Calculated properties

PBEsol predicts that TiTa2Nb3Ru6 (I4mm) (remark: doubtful: the average over energy may be far from the value at the Fermi level itself, and can even change the other way) has a density of states within about 0.4 eV of the Fermi energy of 0.806 states/eV per atom. PBEsol predicts that the neutral F interstitial in Cu6CrO8 (#225) (30-atom supercell) has a density of states within about 0.4 eV of the Fermi energy of 0.400 states/eV per atom, a spin polarisation in the vicinity of the Fermi level of -3.18 %, a total spin magnetic moment of the cell of 4.379 Bohr magnetons and a maximum atom-resolved spin moment of 2.118 Bohr magnetons. PBEsol gives a neutral N vacancy (next to 2 Ti and 4 W) in Ti2TaW3N6 (Pmm2) (24-atom cell) a density of states within about 0.4 eV of the Fermi energy of 0.285 states/eV per atom. PBEsol predicts that Al incorporated on the Si sublattice (5-fold site) in LaFeSi2 (#63) (1 of 16 replaced) has a density of states within about 0.4 eV of the Fermi energy of 0.660 states/eV per atom. rMGGAC gives NbCo3NiAg (R3m) a density of states within about 0.4 eV of the Fermi energy of 0.749 states/eV per atom, a spin polarisation in the vicinity of the Fermi level of -34.18 % and a maximum atom-resolved spin moment of 1.590 Bohr magnetons. PBEsol predicts that a neutral Co-on-Fe antisite defect in FeCoPd2 (#139) (32-atom supercell) has a density of states within about 0.4 eV of the Fermi energy of 0.941 states/eV per atom, a spin polarisation in the vicinity of the Fermi level of -65.73 %, a total spin magnetic moment of the cell of 43.34 Bohr magnetons and a maximum atom-resolved spin moment of 3.047 Bohr magnetons. r²SCAN predicts that YTa7Se4 (#44) (dopants far apart) has a density of states within about 0.4 eV of the Fermi energy of 0.438 states/eV per atom. r²SCAN gives a neutral He interstitial in Ba5Ag3 (Fmmm) (32-atom cell) a density of states within about 0.4 eV of the Fermi energy of 0.958 states/eV per atom. r²SCAN+rVV10 predicts that Sb substituting for Ta (12-fold site) in Ta3B2 (P4/mbm) (1 in 18) has a density of states within about 0.4 eV of the Fermi energy of 0.270 states/eV per atom. r²SCAN gives the neutral B interstitial in face-centered cubic Zr (27-atom supercell) a density of states within about 0.4 eV of the Fermi energy of 1.289 states/eV per atom. PBEsol predicts that WCoRh (#44) has a density of states within about 0.4 eV of the Fermi energy of 1.137 states/eV per atom, a spin polarisation in the vicinity of the Fermi level of -19.61 % and a maximum atom-resolved spin moment of 0.604 Bohr magnetons. HSE06 predicts that ScPd2In7 (#139) has a density of states within about 0.4 eV of the Fermi energy of 0.288 states/eV per atom.